[r2SCAN] rocksalt AgBr (110) (space group Fm-3m), thickness t = 14.0 Å: mean distance to the nearest neighbour = 2.823 Å, distance between the film's outermost nuclei = 12.38 Å, shortest distance between two atoms = 2.751 Å
[r2SCAN] tetragonal YPd7Si2 (100) (space group I4/mmm), thickness t = 4.0 Å: mean distance to the nearest neighbour = 2.469 Å, distance between the film's outermost nuclei = 2.465 Å, shortest distance between two atoms = 2.387 Å
[PBEsol] RbGeVCl6 (space group P312), (11-20) surface, 13.0 Å film: mean distance to the nearest neighbour = 2.430 Å, distance between the film's outermost nuclei = 12.61 Å, shortest distance between two atoms = 2.185 Å
[r2SCAN] rhombohedral Ta4Mo3 (0001) (space group R-3m), thickness t = 13.1 Å: mean distance to the nearest neighbour = 2.679 Å, distance between the film's outermost nuclei = 11.63 Å, shortest distance between two atoms = 2.540 Å
[PBEsol] TiAgIn, (11-20) film, about 9 Å thick, with Hg for the outermost Ag: mean distance to the nearest neighbour = 2.802 Å, height between the outermost atoms = 7.585 Å, distance from a replaced site to the nearest atom of the rest of the film = 2.908 Å
[HSE06+D3] monoclinic SnZnS2 (space group Cm), isolated sheet, N = 3 layers: mean distance to the nearest neighbour = 2.403 Å, height between the outermost atoms = 12.47 Å, mean spacing of the layers = 4.761 Å
[PBEsol] hexagonal HgP2 (11-20) (space group P6_3/mmc), thickness t = 9.9 Å: mean distance to the nearest neighbour = 2.401 Å, distance between the film's outermost nuclei = 8.674 Å, shortest distance between two atoms = 2.147 Å
[r2SCAN] orthorhombic Ta2Pd (100) (space group Fmmm), thickness t = 12.7 Å: mean distance to the nearest neighbour = 2.758 Å, distance between the film's outermost nuclei = 10.95 Å, shortest distance between two atoms = 2.742 Å
[HSE06] Gd2S3-type Y2O3 (001), thickness t = 6.4 Å: mean distance to the nearest neighbour = 2.126 Å, distance between the film's outermost nuclei = 5.051 Å, shortest distance between two atoms = 2.082 Å
[HSE06] tetragonal ordered AlP0.5As0.5 (110) (space group I-42d), thickness t = 7.9 Å: mean distance to the nearest neighbour = 2.360 Å, distance between the film's outermost nuclei = 6.401 Å, shortest distance between two atoms = 2.317 Å
[r2SCAN] tetragonal ZrNi5Al4 (110) (space group P4/mmm), thickness t = 8.2 Å: mean distance to the nearest neighbour = 2.453 Å, distance between the film's outermost nuclei = 6.684 Å, shortest distance between two atoms = 2.368 Å
[HSE06] rhombohedral Pb3SnO6 (11-20) (space group R-3), thickness t = 11.9 Å: mean distance to the nearest neighbour = 2.093 Å, distance between the film's outermost nuclei = 11.39 Å, shortest distance between two atoms = 1.962 Å
[HSE06] tetragonal CaLa2ThN4 (100) (space group I4/mmm), thickness t = 12.8 Å: mean distance to the nearest neighbour = 2.431 Å, distance between the film's outermost nuclei = 10.30 Å, shortest distance between two atoms = 2.346 Å
[r2SCAN] trigonal Ti2TaRu6Al3 (10-10) (space group P-3m1), thickness t = 7.4 Å: mean distance to the nearest neighbour = 2.516 Å, distance between the film's outermost nuclei = 6.084 Å, shortest distance between two atoms = 2.405 Å
[r2SCAN] monoclinic ZrTa5Ru6 (001) (space group P2/m), thickness t = 13.6 Å: mean distance to the nearest neighbour = 2.672 Å, distance between the film's outermost nuclei = 11.46 Å, shortest distance between two atoms = 2.568 Å
[r2SCAN] BaCu2P2 (space group P4/nmm), (100) surface, 4.2 Å film: mean distance to the nearest neighbour = 2.475 Å, distance between the film's outermost nuclei = 2.896 Å, shortest distance between two atoms = 2.271 Å